Simulation summary

formula, space group, system, theory, remark, result
BaHfAs₂ (112̄0), "P6₃/mmc, #194", slab thickness = 4.0 Å, DFT-PBEsol, -, valence band maximum below the vacuum level 3.96 eV
Hf₅Fe₄Ga, "P4/mmm, #123", -, DFT-PBEsol, -, electronic density of states near the Fermi level (within about 0.2 eV) 0.541 states/eV per atom; shear modulus (VRH average) 63.54 GPa; VRH Young's modulus 169.1 GPa; elastic stiffness c11 269.4 GPa; elastic stiffness c12 95.27 GPa; elastic stiffness c13 136.9 GPa
SrRu₂SiP, "I4mm, #107", "substitutional copper on the ruthenium site, site fraction 1/10", DFT-r2SCAN, doubtful: it includes the strain energy of another functional's geometry, substitutional energy 1.24 eV
TaMo₂Si₂C₅, "P3m1, #156", "neutral carbon monovacancy (site 2 of 5), 40-atom supercell, referenced to the pure elements", PET-OMat-S (machine-learned potential), -, formation energy 0.51 eV
NiAgCu₆, "Pm, #6", "neutral copper monovacancy (next to 4 Ag, 6 Cu and 2 Ni), 32-atom supercell, referenced to the pure elements", PET-OMat-S (machine-learned potential), -, formation energy 0.74 eV
Sr₄Au₄BiSb, "P4/m, #83", -, DFT-HSE06, -, theoretical energy gap 0.00 eV
alpha-TiAu, -, "substitutional copper on the gold site, site fraction 1/16", DFT-r2SCAN, -, electronic density of states near the Fermi level (within about 0.4 eV) 0.535 states/eV per atom
NaAcFeH₆, "P3m1, #156", -, DFT-PBEsol, -, theoretical width of the largest electronic gap close to E_F 0.651 eV; theoretical electronic gap between occupied and empty levels 0.651 eV